Computed values

## rhombohedral GaAgNBr (space group R3m)
PET-MAD-S 1.6 (machine-learned potential) results
atomic volume: 17.3 Å³/atom

## zincblende gallium phosphide(110) surface (space group F-43m), d_slab = 15.6 Å
PBEsol+SOC results
ionization energy: 5.33 eV
measured: ionisation energy = 5.98 eV (single crystal, (110) face, 1x1 surface)

## Ni2GeSi (space group P21), (100) surface, 13.7 Å film
MACE-MPA-0 (machine-learned potential) results
specific surface energy: 0.72 J/m²

## monoclinic tungsten trioxide (space group P21/c), point defect V_O^{0} (site 3 of 6), 32-atom simulation cell
DFT-PBEsol results
average outward displacement of the defect's nearest neighbors: 0.034 Å
greatest distance moved by any host atom: 0.336 Å